First-principles data

the gas-phase dissociative electron attachment e⁻ + InMe2(NC4H8) → InMe(NC4H8) + CH3⁻, ligand: pyrrolidino by CCSD(T)//ωB97X-D3(BJ) (remark: not checked against measurements) → thermochemical threshold energy at 0 K 2.70 eV
Rh(CH2CHCHCH2)Cp adsorbed on Rh(111) precovered with 1.9 (Cp) per nm², 1.57 nm² surface supercell by rev-vdW-DF2 → net Bader charge on the adsorbate -0.15 e, work function change on adsorption -0.20 eV, highest harmonic wavenumber of the adsorbate 3129 cm-1
F-covered InP(110) at a coverage of 20.4 F atoms/nm², starting from the clean surface, surface unit cell of 1.47 nm² by r2SCAN+rVV10 (remark: a rebuilt layer, which a real surface needn't reach) → mean Bader charge before the modification (surface P bonded to 6 F of the added atoms) -0.82 e, mean Bader charge after the modification (surface P bonded to 6 F of the added atoms) 4.02 e
α-AlF3(01-12) with one added AlF3 unit, ligand transfer F* + Zn(acac)2 → acac* + ZnF(acac), which hands acac to the added Al atom (originally bonded to 5 F), 1.92 nm² cell by HSE06-D3(BJ)//r2SCAN+rVV10 (remark: not checked against measurements; the product has a lower form) → reaction energy (from the separated reactants to the separated products) 0.31 eV